BeLiSi2P (space group P3m1), temperature: 300, carriers: holes, doping: 19; DFT (r2SCAN); Fröhlich scattering fraction for holes in the impurity-free crystal at 300 K: 66 %; hole POP scattering rate at 300 K (undoped crystal): 6.3 per ps; deformation potential constant for holes: 3.0 eV; high-frequency dielectric constant used as input to AMSET: 11.7; static relative permittivity supplied to AMSET: 13.9; effective polar-optical-phonon (POP) energy: 50 meV
defect chalcopyrite In2HgTe4 (space group I-4); AMSET without the carriers' screening of phonons (r2SCAN's bands fitted to HSE06's, with spin-orbit coupling); Fröhlich scattering fraction for holes in the impurity-free crystal at 300 K: 90 %
MgBeGeSe4 (space group I-4), temperature: 300, carriers: holes, doping: 19; DFT (r2SCAN); Fröhlich scattering fraction for holes in the impurity-free crystal at 300 K: 89 %; deformation potential constant for holes: 1.0 eV; high-frequency dielectric constant used as input to AMSET: 6.2
ScNaS2 (space group Fd-3m), temperature: 300, bands: hse06, carriers: holes, doping: 19; AMSET (r2SCAN's bands fitted to HSE06's, with spin-orbit coupling); Fröhlich scattering fraction for holes in the impurity-free crystal at 300 K: 82 %; hole POP scattering rate at 300 K (undoped crystal): 99.1 per ps; AMSET-predicted Seebeck coefficient α at nh = 10¹⁹ cm⁻³ and T = 300 K: 355 uV/K